Computed values

Task: estimate the GW (G₀W₀@r²SCAN) result for CaZnOTe (space group P6_3mc, no. 186) (on the lattice of SrZnOTe).
Answer: computed bandgap 2.8 eV

Task: estimate the LDA result for Hf3BN2 (space group Immm) (-2.25% biaxial strain in the (001) plane, other dimensions held).
Answer: computed bandgap 0.0 eV

Task: estimate the mBEEF result for Ti2AuAg3 (space group P4mm, no. 99) (on the lattice of Sc2AuAg3).
Answer: computed bandgap 0.0 eV

Q: What does LDA give for Cd3MnSe4 (space group R3m, no. 160) (remark: not the ground state)?
A: The computed bandgap is 0.0 eV.